First-principles data

Q: What does r2SCAN with semicore states give for a Zn atom (bonded to 4 O at 1.92 to 2.03 Å) in amorphous Ga-Zn mixed oxide with a molar Ga-to-Zn ratio of 1:5 (defect-free, quenched sample 4) (remark: such values missed their lab check; a learned potential made the glass)?
A: The ⁶⁷Zn quadrupolar coupling constant C_Q is 15.9 MHz.

Task: estimate the LAK on r2SCAN geometries result for a Zn atom (bonded to 4 O; 2.37 Å from the defect) at interstitial H (charge -1; as a hydroxyl; nearest metals Zn at 2.4 Å, Zn at 2.4 Å, In at 2.6 Å, In at 2.7 Å and Zn at 2.7 Å) in amorphous In-Zn oxide (In:Zn = 1:2) (remark: such values missed their lab check; a learned potential made the glass; it may ionize in a larger cell; metals trap two of the electrons, and in HSE06 such forms are almost never as stable as charge +1; includes a lasting rearrangement of the glass).
Answer: ⁶⁷Zn quadrupolar coupling constant C_Q 20.3 MHz

Q: What does r2SCAN with semicore states give for a Zn atom (bonded to 4 O at 1.98 to 2.02 Å) (the lower in coupling of 2 such) in amorphous In-Zn mixed oxide with a molar In-to-Zn ratio of 1:5 (defect-free, quenched sample 5) (remark: such values missed their lab check; a learned potential made the glass)?
A: The ⁶⁷Zn quadrupolar coupling constant C_Q is -13.9 MHz.

Task: estimate the LAK on r2SCAN geometries result for a Zn atom (bonded to 4 O; 2.46 Å from the defect) at an O vacancy (charge 0; the missing O was bonded to 1 In and 3 Zn; nearest metals Zn at 1.5 Å, Zn at 1.5 Å, In at 2.1 Å, Zn at 2.5 Å and Zn at 3.0 Å) in amorphous In-Zn mixed oxide with a molar In-to-Zn ratio of 1:3 (remark: such values missed their lab check; a learned potential made the glass; it may ionize in a larger cell; the sign means little, as η is near 1).
Answer: ⁶⁷Zn quadrupolar coupling constant C_Q -23.6 MHz

Q: What does HSE06 on r2SCAN geometries give for a Zn atom (bonded to 4 O; 3.69 Å from the defect) (the lower in coupling of 2 such) at an O vacancy (charge 0; the missing O was bonded to 1 In and 3 Zn; nearest metals Zn at 1.5 Å, In at 1.9 Å, Zn at 2.3 Å, Zn at 2.5 Å and Zn at 3.7 Å) in amorphous mixed oxide of indium, gallium and zinc in the atomic proportions 2:1:2 (remark: such values missed their lab check; a learned potential made the glass)?
A: The ⁶⁷Zn quadrupolar coupling constant C_Q is -25.4 MHz.

Q: What does r2SCAN give for a Zn atom (neighbours O at 1.94, 2.04 and 2.06 Å; H at 1.62 Å; nearest metal In at 3.02 Å; 1.62 Å from the defect) at an O vacancy holding one H (charge -1; as H on metal; the missing O was bonded to 1 In, 1 Ga and 2 Zn; nearest metals Ga at 2.0 Å, Zn at 2.1 Å, Zn at 2.1 Å, In at 2.5 Å and Ga at 3.3 Å) in amorphous mixed oxide of indium, gallium and zinc in the atomic proportions 3:1:2 (remark: such values missed their lab check; a learned potential made the glass; it may ionize in a larger cell; metals trap two of the electrons, and in HSE06 such forms are almost never as stable as charge +1)?
A: The ⁶⁷Zn quadrupolar coupling constant C_Q is 25.1 MHz and the EFG tensor asymmetry is 0.60.

Task: estimate the r2SCAN with semicore states result for a Zn atom (bonded to 5 O at 2.02 to 2.18 Å) in amorphous Ga-Zn oxide (Ga:Zn = 1:1) (defect-free, quenched sample 8) (remark: such values missed their lab check; a learned potential made the glass).
Answer: ⁶⁷Zn quadrupolar coupling constant C_Q 16.2 MHz

Task: estimate the LAK on r2SCAN geometries result for a Zn atom (bonded to 4 O; 3.59 Å from the defect) at an O vacancy holding one H (charge +1; as H on metal; the missing O was bonded to 2 In and 2 Zn; nearest metals Zn at 1.7 Å, In at 2.0 Å, In at 2.6 Å, Zn at 2.8 Å and Zn at 3.0 Å) in amorphous In-Ga-Zn oxide (In:Ga:Zn = 5:1:6) (remark: such values missed their lab check; a learned potential made the glass).
Answer: ⁶⁷Zn quadrupolar coupling constant C_Q 17.4 MHz